Computed values

* α-cristobalite SiO2(101) with 4.9 single silanols per nm², reaction O-Hf(NEt2)3* + H → O-Hf(NEt2)2* + HNEt2 (ligand's removal by a hydrogen atom; following O-H* + Hf(NEt2)4 → O-Hf(NEt2)3* + HNEt2; the grafted Hf is bonded to one O and one OH of the surface), 1.63 nm² cell: rev-vdW-DF2//r²SCAN+rVV10 (remark: not checked against measurements; the surface has already gained unpaired spins) adsorption energy before reaction (negative if bound) -0.59 eV